Computed values

| Formula | Symmetry | System | Functional | Remark | Result | observed |
|---|---|---|---|---|---|---|
| BiAgF<sub>4</sub> | Pmn2<sub>1</sub>, orthorhombic | - | PET-MAD-S 1.6 (machine-learned potential) | without LO-TO splitting | maximum zone-center phonon frequency (no LO-TO splitting) 395 cm⁻¹ | - |
| FeMnGe | Pmmn, orthorhombic | at 4 GPa | r²SCAN | - | a-axis length 3.085 Å; b lattice parameter 3.854 Å; c-axis lattice parameter 6.543 Å; D<sub>calc</sub> 7.829 g/cm3; average nearest-neighbor distance ⟨d<sub>NN</sub>⟩ 2.430 Å; shortest Mn–neighbor distance in the first coordination shell 2.449 Å | - |
| NiRuZr<sub>4</sub> | P4/mmm, tetragonal | - | r²SCAN | - | ΔH<sub>f</sub> -0.35 eV/atom | - |
| Cu<sub>2</sub>MgSiSSe<sub>3</sub> | P1, triclinic | P1 order with 67% unlike pairs | evGW0@r²SCAN | - | calculated band gap 2.12 eV | - |
| MnMgSe<sub>2</sub> | P-4m2, tetragonal | -1% biaxial strain in the (001) plane | mTASK | doubtful: the cells may be in different spin or electronic states, so their differences needn't come from the stated change | largest on-site spin moment 4.582 μ_B | - |
| W2RuCu | P4/mmm | - | SCAN | - | ΔH<sub>f</sub> 0.19 eV/atom | - |
| GaBa<sub>2</sub>O<sub>3</sub>Br | P4/nmm, tetragonal | at 9 GPa | HSE06 | - | calculated minimum direct band gap 3.911 eV | - |
| Sc3InO | Pm-3m | +0.5% uniaxial strain along [111] | HSE06 | - | density of states within about 0.2 eV of the Fermi energy 0.501 states/eV per atom | - |
| B<sub>6</sub>P<sub>3</sub>AsSb<sub>2</sub> | P3m1, trigonal | - | PBEsol | - | C<sub>44</sub> 104.7 GPa; Voigt-Reuss-Hill Poisson ratio ν<sub>VRH</sub> 0.173; calculated Vickers hardness (empirical relation) 17.14 GPa; aggregate compressional wave velocity V<sub>P</sub> 7.804 km s⁻¹; speed of sound (shear waves, polycrystal) 4.908 km s⁻¹; Debye temperature Θ<sub>D</sub> from the average sound velocity 667.7 K | - |
| arsenopyrite-type IrN<sub>2</sub> | - | +0.5% uniaxial strain along [010] | PET-OMat-S (machine-learned potential) | - | V/N 9.4 Å3/atom | - |
| K5AuO2Se | P4/mmm | - | GW (G0W0@HSE06) | - | calculated band gap 3.15 eV | - |
| NiVO4 | Imma | - | r²SCAN | - | ΔH<sub>f</sub> -1.87 eV/atom | - |
| tetragonal zircon VBiO<sub>4</sub> | I4<sub>1</sub>/amd, tetragonal | +1.6% biaxial strain in the (100) plane, other dimensions held | HSE06+BSE | - | binding energy E<sub>bind</sub> of the lowest momentum-direct exciton 0.724 eV; lowest bright exciton energy 3.481 eV; refractive index n at 589 nm with electron-hole interaction 2.434 | unstrained VBiO4 (phase not stated): refractive index = 2.45 (single crystal, at 670 nm, mean refractive index) |
| VPd3 | P63/mmc | -0.75% biaxial strain in the (0001) plane | HSE06 | - | calculated band gap 0.00 eV | - |
| BaSrMg2Zn2N4 | Amm2 | - | HSE06 | doubtful | calculated band gap 0.36 eV | - |
| SnPb<sub>3</sub>MgTe<sub>5</sub> | R3m, rhombohedral | R3m order with 7% unlike pairs | r²SCAN | - | V/N 32.7 Å3/atom | - |